| Crystal | Case | Functional | Remark | Change in s-orbital occupation in the atomic sphere relative to the same atom in the defect-free structure |
|---|---|---|---|---|
| amorphous oxide with a metal composition of In:Ga:Zn = 1:4:1 | In atom (with a share of the trapped electrons; neighbours O at 2.07, 2.19, 2.24 and 2.32 Å; nearest metal Ga at 2.61 Å; 3.93 Å from the defect) at interstitial H (charge -1; as a hydroxyl; nearest metals Ga at 2.3 Å, Ga at 2.4 Å, Ga at 2.6 Å, Ga at 2.7 Å and Ga at 2.8 Å) | r2SCAN meta-GGA | a learned potential made the glass; metals trap two of the electrons, and in HSE06 such forms are almost never as stable as charge +1; includes a lasting rearrangement of the glass | 0.08 |
| amorphous Ga-Zn-O with Ga:Zn = 1:1 | Ga atom (with a share of the trapped electrons; neighbours O at 1.87, 1.90 and 1.93 Å; nearest metal Zn at 2.43 Å; 4.28 Å from the defect) at an O vacancy holding one H (charge -1; as H on metal; the missing O was bonded to 1 Ga and 3 Zn; nearest metals Zn at 1.7 Å, Zn at 1.9 Å, Ga at 2.2 Å, Zn at 2.6 Å and Ga at 3.2 Å) | r2SCAN meta-GGA | a learned potential made the glass; metals trap two of the electrons | 0.12 |
| amorphous oxide with a metal composition of In:Ga:Zn = 3:2:1 | In atom (with a share of the trapped electrons; neighbours O at 2.16, 2.17, 2.21, 2.22 and 2.28 Å; nearest metal In at 2.92 Å; 4.47 Å from the defect) at interstitial H (charge -1; as a hydroxyl; nearest metals Ga at 2.3 Å, Ga at 2.5 Å, In at 2.6 Å, In at 3.1 Å and In at 3.2 Å) | r2SCAN meta-GGA | a learned potential made the glass; metals trap two of the electrons, and in HSE06 such forms are almost never as stable as charge +1; includes a lasting rearrangement of the glass | 0.06 |
| amorphous oxide with a metal composition of In:Ga:Zn = 1:3:6 | Zn atom (with a share of the trapped electrons; neighbours O at 1.94, 1.99 and 2.01 Å; nearest metal In at 2.61 Å; 2.53 Å from the defect) at an O vacancy holding one H (charge -1; as H on metal; the missing O was bonded to 1 Ga and 2 Zn; nearest metals Ga at 1.8 Å, Zn at 1.9 Å, Zn at 2.5 Å, Ga at 2.9 Å and Zn at 3.4 Å) | r2SCAN meta-GGA | a learned potential made the glass; it may ionize in a larger cell; metals trap two of the electrons, and in HSE06 such forms are almost never as stable as charge +1 | 0.05 |